Calculations on a (110) slab of SnIrO₄ [#109] (6.9 Å film) with DFT (PBEsol) yield a mean nearest-neighbour (NN) spacing of 1.967 angstrom, a film thickness (nucleus to nucleus) of 6.822 angstrom and a minimum distance between any two atoms of 1.914 angstrom.

Calculations on a (11-20) slab of SrCd₂PSb [#156] (6.8 Å film) with DFT (PBEsol) yield a mean nearest-neighbour (NN) spacing of 2.737 angstrom, a film thickness (nucleus to nucleus) of 5.303 angstrom and a minimum distance between any two atoms of 2.584 angstrom.

With DFT (PBEsol), we obtain for a (11-20) slab of hexagonal ZnS (7.6 Å film) a mean nearest-neighbour (NN) spacing of 2.262 angstrom, a film thickness (nucleus to nucleus) of 5.959 angstrom and a minimum distance between any two atoms of 2.237 angstrom.

Calculations on the (001) surface of FeB-type TiSi [Pnma] (5.0 Å film) with DFT (PBE) yield a mean nearest-neighbour (NN) spacing of 2.476 angstrom, a film thickness (nucleus to nucleus) of 4.358 angstrom and a minimum distance between any two atoms of 2.390 angstrom.

Calculations on the (10-10) surface of MoP [P63/mmc] (11.0 Å film) with DFT-LDA yield a mean nearest-neighbour (NN) spacing of 2.373 angstrom, a film thickness (nucleus to nucleus) of 10.14 angstrom and a minimum distance between any two atoms of 2.286 angstrom.

With PBE+D3(BJ), we obtain for a sheet of BiSbSTe₂ [#160] (3 layers) a mean nearest-neighbour (NN) spacing of 2.929 angstrom, a thickness t measured between outermost atomic centres of 26.64 angstrom and an average layer-to-layer distance of 9.711 angstrom.

Calculations on a (0001) slab of ilmenite (TiFeO₃) (9.2 Å film) with DFT (r2SCAN) yield a mean nearest-neighbour (NN) spacing of 1.908 angstrom, a film thickness (nucleus to nucleus) of 7.505 angstrom and a minimum distance between any two atoms of 1.873 angstrom.

With DFT (PBE), we obtain for a (100) slab of Al₃B₂P₅ [#44] (5.4 Å film) a mean nearest-neighbour (NN) spacing of 2.118 angstrom, a film thickness (nucleus to nucleus) of 4.366 angstrom and a minimum distance between any two atoms of 1.920 angstrom.

With DFT (PBEsol), we obtain for the (100) surface of Co2ZrSi2 [I4/mmm] (7.4 Å film) a mean nearest-neighbour (NN) spacing of 2.327 angstrom, a film thickness (nucleus to nucleus) of 5.862 angstrom and a minimum distance between any two atoms of 2.194 angstrom.

Calculations on a (110) slab of LiPdGa₂ [#225] (8.8 Å film) with DFT (PBE) yield a mean nearest-neighbour (NN) spacing of 2.644 angstrom, a film thickness (nucleus to nucleus) of 8.261 angstrom and a minimum distance between any two atoms of 2.518 angstrom.

Calculations on a (001) slab of SrCaSi [#62] (9.0 Å film) with DFT (PBEsol) yield a mean nearest-neighbour (NN) spacing of 3.008 angstrom, a film thickness (nucleus to nucleus) of 7.574 angstrom and a minimum distance between any two atoms of 2.942 angstrom.

With DFT (PBEsol), we obtain for a (11-20) slab of Be₃CdS₃Se [#160] (7.2 Å film) a mean nearest-neighbour (NN) spacing of 2.128 angstrom, a film thickness (nucleus to nucleus) of 6.921 angstrom and a minimum distance between any two atoms of 2.022 angstrom.

With DFT (PBEsol), we obtain for a (10-10) slab of hexagonal FeGe (7.1 Å film) a mean nearest-neighbour (NN) spacing of 2.394 angstrom, a film thickness (nucleus to nucleus) of 5.444 angstrom and a minimum distance between any two atoms of 2.379 angstrom.

With DFT (PBEsol), we obtain for a (11-20) film of MoC (about 7 Å thick, with Si for the outermost C) a mean nearest-neighbour (NN) spacing of 2.235 angstrom, a thickness t measured between outermost atomic centres of 6.978 angstrom and a d_NN between a substituted site and the rest of the film of 2.578 angstrom.

Calculations on a (100) slab of ε-Au₃In (9.6 Å film) with DFT (PBE) yield a mean nearest-neighbour (NN) spacing of 2.970 angstrom, a film thickness (nucleus to nucleus) of 7.694 angstrom and a minimum distance between any two atoms of 2.956 angstrom.

With DFT (PBEsol), we obtain for a (100) slab of TeSe [#5] (11.1 Å film) a mean nearest-neighbour (NN) spacing of 2.701 angstrom, a film thickness (nucleus to nucleus) of 9.079 angstrom and a minimum distance between any two atoms of 2.636 angstrom.

Calculations on a sheet of LuOBiS₂ [#129] (1 layer) with r2SCAN+D3(BJ) yield a mean nearest-neighbour (NN) spacing of 2.436 angstrom, a thickness t measured between outermost atomic centres of 11.01 angstrom and a lattice parameter along the a axis of 3.848 angstrom.

Calculations on a (010) slab of In₂GaP₂As [#44] (8.2 Å film) with DFT (PBEsol) yield a mean nearest-neighbour (NN) spacing of 2.468 angstrom, a film thickness (nucleus to nucleus) of 6.762 angstrom and a minimum distance between any two atoms of 2.389 angstrom.

Calculations on a (110) slab of half-Heusler MnPtSb (11.0 Å film) with DFT (PBE) yield a mean nearest-neighbour (NN) spacing of 2.643 angstrom, a film thickness (nucleus to nucleus) of 9.220 angstrom and a minimum distance between any two atoms of 2.536 angstrom.

Calculations on a sheet of Bi₅SbSe₉ with DFT (PBEsol) yield a mean nearest-neighbour (NN) spacing of 2.850 angstrom, a thickness t measured between outermost atomic centres of 6.955 angstrom, a lattice parameter along the a axis of 7.089 angstrom, an average nearest-neighbor distance around Sb (CN = 6) of 2.889 angstrom and an average nearest-neighbor distance around Bi (CN = 6) of 2.947 angstrom.

With DFT (r2SCAN), we obtain for the (100) surface of Na2TeO3 [Pma2] (15.9 Å film) a mean nearest-neighbour (NN) spacing of 2.029 angstrom, a film thickness (nucleus to nucleus) of 13.49 angstrom and a minimum distance between any two atoms of 1.883 angstrom.

With DFT (PBE), we obtain for a (110) slab of NaLiSe [#216] (4.6 Å film) (remark: doubtful: the cells may differ in a second way, such as a distortion that only some of them made, so their differences needn't come from the stated change) a mean nearest-neighbour (NN) spacing of 2.639 angstrom, a film thickness (nucleus to nucleus) of 2.899 angstrom and a minimum distance between any two atoms of 2.527 angstrom.

With DFT (PBEsol), we obtain for the (001) surface of rock-salt VC [Fm-3m] (12.3 Å film) a mean nearest-neighbour (NN) spacing of 2.011 angstrom, a film thickness (nucleus to nucleus) of 10.44 angstrom and a minimum distance between any two atoms of 1.922 angstrom.

With DFT (PBE), we obtain for the (010) surface of Mg2ZnSi3N6 [Cm] (4.6 Å film) a mean nearest-neighbour (NN) spacing of 1.765 angstrom, a film thickness (nucleus to nucleus) of 3.618 angstrom and a minimum distance between any two atoms of 1.639 angstrom.

With DFT (PBE), we obtain for the (11-20) surface of CdZnSSe [P3m1] (6.2 Å film) a mean nearest-neighbour (NN) spacing of 2.392 angstrom, a film thickness (nucleus to nucleus) of 4.416 angstrom and a minimum distance between any two atoms of 2.268 angstrom.

With DFT (r2SCAN), we obtain for the (100) surface of GeSi2C2Sn [I-4m2] (6.9 Å film) a mean nearest-neighbour (NN) spacing of 2.003 angstrom, a film thickness (nucleus to nucleus) of 5.621 angstrom and a minimum distance between any two atoms of 1.812 angstrom.

With DFT (PBEsol), we obtain for a (11-20) slab of ZrTiC [#160] (8.0 Å film) a mean nearest-neighbour (NN) spacing of 2.102 angstrom, a film thickness (nucleus to nucleus) of 6.566 angstrom and a minimum distance between any two atoms of 1.996 angstrom.

Calculations on the (110) surface of PtNi2 [I4/mmm] (3.7 Å film) with DFT (PBEsol) yield a mean nearest-neighbour (NN) spacing of 2.386 angstrom, a film thickness (nucleus to nucleus) of 1.902 angstrom and a minimum distance between any two atoms of 2.325 angstrom.

With DFT (PBE), we obtain for a (100) slab of InAl₂P₃ [#36] (17.9 Å film) a mean nearest-neighbour (NN) spacing of 2.394 angstrom, a film thickness (nucleus to nucleus) of 16.51 angstrom and a minimum distance between any two atoms of 2.310 angstrom.

Calculations on the (100) surface of TaNb3N4 [Imm2] (4.4 Å film) with DFT (PBEsol) yield a mean nearest-neighbour (NN) spacing of 2.094 angstrom, a film thickness (nucleus to nucleus) of 2.771 angstrom and a minimum distance between any two atoms of 2.034 angstrom.

With DFT (PBEsol), we obtain for a (11-20) slab of TaNbC₂ [#187] (4.5 Å film) a mean nearest-neighbour (NN) spacing of 2.095 angstrom, a film thickness (nucleus to nucleus) of 2.804 angstrom and a minimum distance between any two atoms of 2.043 angstrom.

With DFT (PBEsol), we obtain for a (100) slab of HfTiCSi [#31] (6.1 Å film) a mean nearest-neighbour (NN) spacing of 2.012 angstrom, a film thickness (nucleus to nucleus) of 4.723 angstrom and a minimum distance between any two atoms of 1.887 angstrom.